Calculated properties

- P-substituted β-Ga2O3 (C2/m, P on Ga sites, P/(P+Ga) = 8.33 at.%, 3.2×10²¹ cm⁻³), dopants: neutral and periodic, site neighbors: 4 O, lattice: undoped r2SCAN, site symmetry: m, SOC: off: TASK on r2SCAN geometries (remark: not checked against measurements; another form is close in energy, and other methods may prefer it) calculated Ē(P p, gap) − E_V 2.10 eV, calculated lower edge of the P p gap level relative to the VBM 1.85 eV, calculated E_top − E_VBM of the P p level in the gap 2.29 eV, occupation of the in-gap P p state 100 %, P character of the P p-like in-gap state 33 %